First-principles data

r2SCAN run on NaBa8Al12SbO24 [#221] finished: average volume per atom = 19.6 Å3/atom
r²SCAN+rVV10 run on K2Ca3Pt9P7(0001) slab [#174] finished: surface energy per unit area = 0.86 J/m^2
r2SCAN run on Ti2Ru4SnSi [P4/mmm], (112) surface finished: work function = 4.41 eV
G0W0 from r²SCAN (with r²SCAN's spin-orbit coupling added) run on Zn3In2GaAs3Te3 [Pmm2] finished: minimum vertical band gap from one-shot GW with spin-orbit coupling = 1.18 eV, theoretical energy of the minimum direct gap above Eg in G₀W₀ with SO coupling = 0.00 eV